Calculated properties

ωB97X-D3(BJ) run on the reactant complex of the gas-phase protolysis IrF6 + (CH3)3CNH2 → Ir((CH3)3CNH)F5 + HF, quartet finished: r_H–F (bond formed during the reaction) = 1.60 Å, MBO(H–F) for the bond formed during the reaction = 0.13
r2SCAN-D4/SMD//B3LYP-D4 run on aqueous-phase Si–N bond breaking by NH3 in silicon nitride modeled by the Si(NH2)3-N(SiH3)2 cluster, 1 M etchant, 3 more waters treated explicitly, associative channel (remark: this method missed its lab check; the change with temperature is unreliable; ωB97M-V's Si-N barriers are far below those from measured etch rates) finished: log10 of the Eyring rate constant per bond (s⁻¹) at 80 °C and 1 M etchant = -4.5
r2SCAN + harmonic transition-state theory on rescaled RPBE geometries and vibrations run on Co [P6_3/mmc], O(i) migration, ferromagnetic, in the slowest direction, nearly isotropic (remark: the same calculation in RPBE missed its lab check on diffusivities; this functional tends to overestimate metals' moments) finished: log₁₀ D (D in m²/s) at 100 °C = -19.1, log₁₀ D (D in m²/s) at 400 °C = -13.6, log₁₀ D (D in m²/s) at 800 °C = -11.1, activation energy for diffusion from the Arrhenius slope at 400 °C = 0.91 eV, log10 D_0 (D_0 in m²/s, T = 400 °C) = -6.8
PBEsol run on diffusion of the Si vacancy along the coincidence interface of B20 CoSi(001) with Ru(0001), heterointerface cell of 5:15 surface cells at 11.6°, Ru lattice strained to fit by 2.5% and -1.4% (remark: the same calculation in r2SCAN missed its lab check; an idealized interface; not relaxed in its magnetic state; the interface was relaxed in a higher electronic state) finished: defect formation energy at the boundary minus that of the same defect in bulk CoSi = -0.86 eV
r2SCAN run on indium zinc oxide (amorphous, 1 In per 1 Zn), O atom (bonded to 1 In and 3 Zn; 3.02 Å from the defect) at interstitial H (charge -1; as H on metal; nearest metals Zn at 1.7 Å, Zn at 1.8 Å, In at 2.2 Å, Zn at 3.3 Å and Zn at 3.3 Å) (remark: such values missed their lab check; a learned potential made the glass; usually not the lowest form at this charge; includes a lasting rearrangement of the glass) finished: ¹⁷O C_Q = -1.79 MHz, asymmetry parameter η of the electric field gradient tensor = 0.48
r2SCAN + a Boltzmann size-effect model run on beta-brass (CuZn) [Pm-3m], (110) top surface, current in that plane and perpendicular to [001], single crystal with fully diffuse surfaces (remark: not checked against measurements; its bulk resistivity comes from a calculation that missed its lab check) finished: resistivity of a 5 nm wide square wire at 295 K = 20.2 μΩ·cm, resistivity of a 10 nm wide square wire at 295 K = 11.8 μΩ·cm, resistivity of a 20 nm wide square wire at 295 K = 7.61 μΩ·cm
r2SCAN-D4//PBE0-D3(BJ) run on the gas-phase reaction SiCpCl3 → SiCpCl2 + Cl finished: BDE at 298 K = 450.6 kJ mol⁻¹
B3LYP-D4/C-PCM with 12 explicit outer waters run on [In(NH2OH)(OH)(H2O)4]²⁺ in aqueous solution, octahedral, singlet, ligand bound by 1 O on N, protonated at amine N; ligand, in any protonation state: hydroxylamine finished: mean bond length from In to the ligand's O on N = 2.200 Å, mean In–O(hydroxido) bond length = 2.100 Å, average In–O distance to the coordinated water molecules = 2.227 Å, count of donated hydrogen bonds to outer-sphere water = 10, n_HB accepted from outer-shell waters = 2
HSE06 run on rutile TiO2 [P4_2/mnm], Pd at an interstitial site (Pd(i)) (remark: a lower state may be missing; a charge may not be stable; this method missed its lab check on levels) finished: 300 K emission peak width (FWHM) for capture of a VBM hole by the +3 charge state = 0.71 eV
HSE06-D3//r2SCAN+rVV10 run on atomic O adsorbed on amorphous SiO2 with 2.1 OSiMe3 and 2.1 OH per nm², coverage 0.69 per nm², reacted: CH3O (with CH3 from the surface, on Si) (remark: not checked against measurements; one small patch, and a learned potential made the glass; the surface is metastable, as it has a lower form; other products may be lower) finished: reactive adsorption energy from the gas (negative if exothermic) = -5.25 eV
HSE06+rVV10 on r2SCAN+rVV10 geometries run on one Li atom on suspended single-layer 1H-WS2 with two vertically aligned S vacancies, one per face (remark: not checked against measurements; the path crosses beside the opening) finished: penetration barrier through the sheet from the landing site = 5.10 eV
LAK on r2SCAN geometries run on low-density a-InGaZnO4 model with ρ = 5.24 g·cm⁻³, In atom (bonded to 5 O; 3.38 Å from the defect) at interstitial H (charge +1; as a hydroxyl; nearest metals Zn at 2.5 Å, Zn at 2.5 Å, In at 2.8 Å, In at 2.8 Å and Ga at 2.9 Å) (remark: such values missed their lab check, which had only other elements; a learned potential made the glass; includes a lasting rearrangement of the glass; the sign means little, as η is near 1) finished: ¹¹⁵In quadrupolar coupling constant C_Q = -199 MHz
rev-vdW-DF2 run on decomposition of an adsorbed C6 chain to adsorbed CCCC and adsorbed C2 on silicon-terminated CoSi2(111), chain-C6: a chain of bare carbon atoms (remark: not checked against measurements; the surface itself rearranges) finished: energy change of the surface reaction, each species adsorbed on its own = 0.42 eV
r2SCAN-D4//ωB97X-D3(BJ) run on gas-phase dissociative electron attachment e⁻ + GaMe(vinyl) → GaMe + C2H3⁻ (remark: not checked against measurements) finished: thermochemical threshold at 0 K = 1.30 eV
optB88-vdW//r2SCAN+rVV10 run on bare TiN(100), reaction MoOCl4 → MoOCl3* + Cl* at a full inhibitor layer of butanethiol (bound by BuSH → C4H9S* + ½ H2; 5.6 per nm²), less one molecule per cell,, 1.78 nm² cell (remark: not checked against measurements; from a constrained structure, not a true saddle; the inhibitors move aside, over an unknown barrier; the reference layer relaxed to a lower form; the top may be a constrained point on the way into the layer) finished: ΔE_TS (vs. separated reactants) = -1.09 eV, transition-state energy difference between the inhibited and uninhibited surfaces (inhibited − uninhibited, each at its best site) = 3.67 eV
RPBE run on GaN [P6_3mc], wurtzite, [2-1-10] tension under constant 2 GPa hydrostatic tensile stress, other stress components relaxed, stress and strain relative to the hydrostatic state (remark: not checked against measurements) finished: theoretical tensile strength, taken at the first true-stress peak = 31.1 GPa, engineering strain corresponding to the ideal tensile strength = 25 %
ωB97M-V//ωB97X-D3(BJ) run on pre-reactive complex for gas-phase ligand exchange between CuCl and BH3 to form CuH and BH2Cl, 2S+1 = 1 (remark: not checked against measurements) finished: H_rel (298 K, separated reactants as zero) = -99.1 kJ mol⁻¹
LAK on r2SCAN geometries run on amorphous indium gallium zinc oxide with an atomic ratio of In:Ga:Zn = 2:1:1, Ga atom (bonded to 4 O; 3.31 Å from the defect) at an O vacancy (charge +2; the missing O was bonded to 2 Ga and 1 Zn; nearest metals Zn at 2.0 Å, Ga at 2.2 Å, Ga at 2.3 Å, Ga at 2.5 Å and Ga at 3.3 Å) (remark: such values missed their lab check; a learned potential made the glass) finished: ⁷¹Ga NMR quadrupolar coupling parameter C_Q = 11.6 MHz
PBE0-D3(BJ)//ωB97X-D3(BJ) run on the gas-phase ion-pair formation e⁻ + TiCpH3 → TiCpH2⁺ (rearranged) + H⁻ + e⁻ (remark: not checked against measurements) finished: thermochemical threshold at 0 K = 7.91 eV
rev-vdW-DF2 with HSE06 band edges run on CuAu-ordered GaAlAs2 [P-4m2], Ag on Al's site, an ordered alloy, with the pure elements as reservoirs (remark: not checked against measurements) finished: defect formation energy with E_F halfway between the VBM and CBM = 2.57 eV, most stable charge state with the Fermi level at midgap = -1 e
HSE06 on r2SCAN geometries run on amorphous Ga-Zn oxide (Ga:Zn = 1:5), Zn atom (bonded to 3 O and 1 H; to 4 O without the defect; 1.74 Å from the defect) at an O vacancy holding one H (charge +1; as H on metal; the missing O was bonded to 1 Ga and 3 Zn; nearest metals Zn at 1.5 Å, Zn at 2.1 Å, Zn at 2.1 Å, Ga at 2.4 Å and Zn at 3.4 Å) (remark: such values missed their lab check; a learned potential made the glass) finished: QCC C_Q for Zn-67 = 16.5 MHz
ωB97X-D3(BJ) run on gas-phase ligand exchange Ir(EtCp)(cod) + Al(CH3)3 → Ir(CH3)(cod) + Al(EtCp)(CH3)2, cod: 1,5-cyclooctadiene finished: singlet TS entropy with respect to the isolated reactants (step 1 of 2, 298 K, 1 bar) = -209.9 J/(mol K), ZPE(TS) − ΣZPE(separated reactants) for step 1 of 2 on the singlet path = 5.6 kJ mol⁻¹
r2SCAN+rVV10 run on amorphous hydrogenated silicon nitride (SiN:H) with 20 atomic percent hydrogen (simulation cell Si44N62H26), reaction Si-N + HF → Si-F + H-N of one molecule with one Si-N bond, single typical site: bond length 1.8 Å, Si under attack with 4 N neighbors, departing N with 3 Si neighbors and angles to the bond of 113° and 140° (remark: the glass is a bond-switching model) finished: computed supercell bandgap at the Γ point prior to insertion of the molecule = 4.42 eV, computed zone-centre energy gap of the cell before the neighbouring molecule reacts = 4.43 eV
HSE06 run on zircon (ZrSiO4), vacant O site (VO), ground-state structure at each charge state q (remark: not checked against measurements) finished: lowest principal value of the force dipole tensor at defect charge q = +2, Fermi level at the top of the valence band (positive when it dilates the crystal) = -5.0 eV, middle eigenvalue of the elastic dipole tensor, charge state +2, E_F at the valence band maximum (positive for lattice expansion) = 2.8 eV, largest elastic dipole eigenvalue at charge +2, Fermi energy at the valence-band maximum (positive if the lattice expands) = 12.4 eV
r2SCAN run on H interstitial near the Si(001) interface with Si4O5N2, 8.2 Å into Si from interface 2, 2 Si bonds at q = +1, 1 Si bonds at q = -1 (remark: one site in one model; the same calculation in HSE06 missed its lab check) finished: spacing of the (q/q−1) and (q+1/q) charge transition levels, U_eff = ε(q/q−1) − ε(q+1/q), at q = 0 = 0.02 eV
r2SCAN run on S-decorated C54 TiSi2(001)/C54 TiSi2(001) interface (6.8 S atoms nm⁻²), bottom → top, 0° between close-packed rows, axes a < b < c (remark: an idealized interface; a lower structure may exist) finished: σ_Bader(S) = -8.7 e/nm²
ωB97M-V/SMD//B3LYP-D4 run on Si(OH)3–OSi(OH)3 + H2O (aqueous Si–O cleavage, SiO2 cluster model), no further explicit waters, etchant at 1 mol/L, associative path (remark: this method missed its lab check; the change with temperature is unreliable) finished: ΔG‡ at 80 °C (maximum rise in G from the reactants or any prior minimum) = 141.4 kJ mol⁻¹, log10 of the Eyring rate constant per bond (s⁻¹) in pure water at 80 °C = -8.0, ΔG‡ at 160 °C (maximum rise in G from the reactants or any prior minimum) = 150.3 kJ mol⁻¹, log10 of the Eyring rate constant per bond (s⁻¹) in pure water at 160 °C = -5.2
scalar-relativistic r2SCAN run on an isolated pair of neutral Li and Tc atoms, lowest electronic state found finished: ΔE from the lowest to the next-lowest electronic configuration found at R = 1.4 Å = 0.12 eV, ΔE from the lowest to the next-lowest electronic configuration found at R = 1.5 Å = 0.40 eV, ΔE from the lowest to the next-lowest electronic configuration found at R = 1.6 Å = 0.53 eV, ΔE from the lowest to the next-lowest electronic configuration found at R = 1.8 Å = 0.01 eV, ΔE from the lowest to the next-lowest electronic configuration found at R = 2 Å = 0.36 eV, ΔE from the lowest to the next-lowest electronic configuration found at R = 2.2 Å = 0.25 eV
HSE06 run on Ge_2Si≡Ge• near SiO2 on relaxed Si0.25Ge0.75(001), 0.5 Å into the Si0.25Ge0.75 from interface 2, total charge 0, reaction: Ge• + H2 → Ge-H + H (remark: one path at one site in one model; the released atom ends up bonded, not free; the reactants have a lower arrangement; this method missed its lab check) finished: forward energy barrier = 0.35 eV, energy difference between final and initial states, E_f − E_i = -0.67 eV
binary-encounter-Bethe (BEB) theory on Hartree-Fock orbitals with an ωB97M-V threshold run on gaseous Si(NCO), name: (isocyanato)silicon (remark: not checked against measurements) finished: total ionization cross section at an incident electron energy of 50 eV = 7.31 Å², total ionization cross section at an incident electron energy of 70 eV = 7.64 Å², total ionization cross section at an incident electron energy of 100 eV = 7.39 Å², total ionization cross section at an incident electron energy of 200 eV = 5.87 Å², total ionization cross section at an incident electron energy of 500 eV = 3.47 Å², total ionization cross section at an incident electron energy of 1000 eV = 2.11 Å²
transition-state theory with Eckart tunneling on ωB97M-V//ωB97X-D3(BJ) run on the gas-phase ligand exchange MoCl5 + Zn(C2H5)2 → Mo(C2H5)Cl4 + Zn(C2H5)Cl (remark: not checked against measurements; overstated, as the saddle lies below the reactants) finished: log10 of the per-collision reaction probability at 100 °C in the high-pressure limit = -4.0, log10 of the per-collision reaction probability at 200 °C in the high-pressure limit = -4.6, log10 of the per-collision reaction probability at 300 °C in the high-pressure limit = -4.9, log10 of the per-collision reaction probability at 400 °C in the high-pressure limit = -5.2
rev-vdW-DF2 run on Ni(CH2CHCH2)* on Si-terminated NiSi2(111) (remark: this method missed its lab check) finished: formation energy (reference species: Ni(s), CH4(g), H2(g)) = 1.64 eV